Computed values

Crystal, System, Functional, Remark, Mean bond length in cation layer 1 (counted from the face with the higher vacuum level) [Å], Mean bond length in cation layer 2 (counted from the face with the higher vacuum level) [Å], Mean bond length in cation layer 3 (counted from the face with the higher vacuum level) [Å]
Pca2_1 ZrO2 (010) slab in vacuum (3 cation layers), "without surface passivation, polar axis along [001]", r2SCAN+rVV10, not checked against measurements; it may have no barrier to the lower form; only metastable, 2.020, 2.139, 2.082